| formula | space group | case | functional | result |
|---|---|---|---|---|
| trigonal PdAuSnBi intermetallic | P3m1 | (112̄0)-oriented surface, 6.4 Å slab | BLYP | WF 3.92 eV |
| BaRh2SnAs | I4mm | Sb substituting for As, 1 in 5 | PET-OMat-S (machine-learned potential) | substitution energy 0.53 eV |